| compound | symmetry | system | theory | remark | result |
|---|---|---|---|---|---|
| SnGeO3 | R-3 | (0001) surface | HSE06, with the vacuum from r2SCAN+rVV10 | - | HSE06 ionization potential 4.95 eV; HSE06 electron affinity of the most stable surface 2.35 eV |
| BaBeS2 | P21/c | - | r2SCAN+rVV10 | - | mean atomic volume 22.6 A^3/atom |
| C11b HfPd2 | - | (101) surface | r2SCAN | - | vacuum work function 4.38 eV |
| CdTe, doped with 10^16.65 cm⁻³ P, grown at 800 °C with anion share 0.2 and 10^0 bar of hydrogen | - | - | r2SCAN | in holes, at the solubility limit | log10 doping limit (cm⁻³) 19.59 |
| Na3ScF6 | R3 | (0001) surface | r2SCAN | - | surface energy γ 0.40 J m-2 |
| SrSnP | P4/nmm | (110) surface | r2SCAN+rVV10 | - | vacuum work function 3.65 eV |
| GeH2(NMe2)2, 140 °C | - | - | PBE-D3 | - | energy at the saddle point on the oxide surface -0.11 eV; energy of reaction on the oxide -0.44 eV; log10 of the oxide selectivity 6.31; log10 of the precursor exposure needed to coat the hole, in Pa·s 1.83 |
| WS2: monolayer WS2 with 1 Au, 1 P and 1 W added, and 2 S removed, structure 80aef3 | - | - | PBEsol | - | E_rel (start = 0) 0.42 eV |